Computed values

Formula  Symmetry  Case  Method  Remark  Result
beta-Si3N4  P63/m  Hf on Si's site next to Hf on Si's site, charge -2  r2SCAN meta-GGA  -  atoms-in-molecules (AIM) charge of one nitrogen atom 1.3 Å from the defect's center -1.92 e; atoms-in-molecules (AIM) charge of one silicon atom 2.3 Å from the defect's center 2.29 e; atoms-in-molecules (AIM) charge of one nitrogen atom 2.6 Å from the defect's center -2.16 e; Bader charge on a single N atom at 2.7 Å from the defect centre, the lower of 2 distinct values there -2.20 e; Bader charge on a single N atom at 2.7 Å from the defect centre, the higher of 2 distinct values there -2.12 e; atoms-in-molecules (AIM) charge of one silicon atom 2.9 Å from the defect's center 3.08 e
clean AlN(10-10) surface  -  surface N atom (bonded to 3 Al, and to C of the adsorbate; 0.1 Å above the adsorbate-free surface's top heavy atom; one of 2 alike) beside reacted dicobalt hexacarbonyl tert-butylacetylene (rearranged), coverage = 0.59/nm2  r2SCAN on r2SCAN+rVV10 geometries  other products may be lower  N Bader charge (ground state) -1.93 e; Bader charge of N with the core hole (hole charge included) -1.55 e; initial-state ΔBE(N 1s) range across like atoms (max − min) 0.17 eV